Computed values

r2SCAN on r2SCAN+rVV10 geometries run on bare Rh(111), surface Rh atom (bonded to 9 Rh, and to Mo of the adsorbate; 0.1 Å above the adsorbate-free surface's top heavy atom; one of 3 alike) beside the adsorbed product of the step MoO2Cl* → MoO2* + Cl* (earlier: MoO2Cl2 dissociates at its bond to Cl), coverage 1.01 per nm² (remark: the product may have lower forms) finished: Bader charge of Rh (ground state) = -0.26 e, Bader charge of Rh (with the core hole, counting its charge) = -0.34 e, range of the initial-state Rh 3d5/2 shifts over the like atoms (highest less lowest) = 0.15 eV